First-principles data

formula; case; theory; remark; result
clean Si(001)-2×1 with rebonded SB steps; reaction BH3(g) → BH2* + H* (dissociative adsorption) at two neighbouring rebonded atoms at a step's foot (bare Si and bare Si), 4.73 nm² cell; RPBE//r2SCAN+rVV10; "not checked against measurements; other bonds change too; the steps were kept buckled, though a level form with spins is lower in some methods"; E_ads before reaction (negative = bound) -1.23 eV
Cl-covered Si(001)-2×1; "reaction SiH4(g) + Cl* → SiH3* + HCl(g) (exchange with a surface group; the two bonds swap partners) at a surface Ge atom next to Si, 2.36 nm² cell"; ωB97M-V//r2SCAN+rVV10; not checked against measurements; E_ads before reaction (negative = bound) -0.16 eV
SiO₂(101) (α-cristobalite) with a surface hydroxyl density of 4.9 nm⁻² in the form of single silanols; "etch step (*NH)(*O)2SiF + HF(g) → (*O)2SiF2···*NH2 (HF adding across the Si-N back bond; NH in place of one of the site's O neighbours), 1.63 nm² cell"; HSE06-D3(BJ)//r2SCAN+rVV10; not checked against measurements; "E_ads before reaction (negative = bound) -0.45 eV; reaction energy referenced to the separated reactants -0.36 eV; minimum ΔE_rxn over the sites sampled (separated reactants → product) -0.46 eV"
surface-fluorinated bixbyite In₂O₃(111) (F coverage: 3.4 atoms/nm²); ligand transfer F* + SOCl2 → Cl* + SOFCl, which hands Cl to a top In atom (originally bonded to 3 O and 3 F), 1.78 nm² cell; r2SCAN+rVV10; not checked against measurements; "E_ads before reaction (negative = bound) -0.99 eV; reaction energy from the separated reactants to the adsorbed products, before desorption 0.21 eV; reaction energy from the separated reactants to the separated products, in the surface's lowest form found -0.44 eV"
amorphous HfO₂ with 6.7 F/nm²; ligand transfer F* + SiCl2(CH3)2 → Cl* + SiFCl(CH3)2, which hands Cl to a top Hf atom (originally bonded to 5 F and 1 O), 1.19 nm² cell; rev-vdW-DF2//r2SCAN+rVV10; "not checked against measurements; one patch of a glass that a learned potential made; the surface is metastable, as it has a lower form"; "E_ads before reaction (negative = bound) -0.81 eV; ΔE_rxn (separated reactants → separated products) -0.17 eV; reaction energy from the separated reactants to the adsorbed products, before desorption -0.57 eV; product desorption energy 0.41 eV"
clean germanium (001) 2×1 surface under an equibiaxial in-plane strain of −1.5%; "reaction Si2H6(g) → SiH3* + SiH3* (dissociative adsorption; the two halves go to the two atoms of one dimer) at whichever two nearby dimer atoms give the lowest path (bare Ge and bare Ge), 2.48 nm² cell"; r2SCAN+rVV10; not checked against measurements; "E_ads before reaction (negative = bound) -0.53 eV; energy of reaction, from isolated reactants to product -1.96 eV"
otherwise H-passivated 4H-SiC(000-1) surface with bilayer-high steps; reaction SiH4(g) → SiH3* + H* (dissociative adsorption) at two neighbouring atoms of a step's edge (bare Si and bare Si), 2.62 nm² cell; RPBE//r2SCAN+rVV10; "not checked against measurements; a structure isn't fully relaxed; its electronic state is in doubt"; "E_ads before reaction (negative = bound) 0.08 eV; energy of reaction, from isolated reactants to product -2.30 eV"
fluorinated β-Ga₂O₃(010), θ(F) = 11.6 nm⁻²; ligand transfer F* + HCOOH → HCOO* + HF, which hands HCOO to a top Ga atom (originally bonded to 3 F and 2 O), 1.37 nm² cell; rev-vdW-DF2//r2SCAN+rVV10; "not checked against measurements; the surface is metastable, as it has a lower form"; "E_ads before reaction (negative = bound) -1.42 eV; reaction energy from the separated reactants to the adsorbed products, before desorption -1.33 eV; reaction energy from the separated reactants to the separated products, in the surface's lowest form found -0.89 eV"
β-Si₃N₄(0001), surface coverage 6.0 OH nm⁻² and 6.0 NH nm⁻²; reaction O-H* + SiMe3(NMe2) → O-SiMe3* + HNMe2 (first ligand exchange), 1.50 nm² cell; HSE06-D3(BJ)//r2SCAN+rVV10; not checked against measurements; "E_ads before reaction (negative = bound) -0.97 eV; ΔE_rxn from the separated reactants to the separated products -1.02 eV; E_rxn at the most stable site found (separated products vs. separated reactants) -1.11 eV; reaction energy from separated reactants to adsorbed products, before desorption -1.93 eV; desorption energy of the gaseous product 0.91 eV"